Q: What does GW (G₀W₀@r2SCAN) give for ordered Ag2ZnSiSe1.5S2.5 (space group P1, no. 1) (+1.5% uniaxial strain parallel to [100])?
A: The theoretical electronic band gap is 2.5 eV.